Computed values

Crystal	Space group	System	Method	Volume [Å³ per atom]
Au4InSn2Sb	No. 25	-	DFT (PBEsol)	21.4
LuTaN2	No. 194	-	SCAN+rVV10	11.4
Ca2CdPBi	No. 36	-	DFT (r2SCAN)	27.1
CsSbN2	Fd-3m	at 1 GPa	DFT (PBEsol)	21.8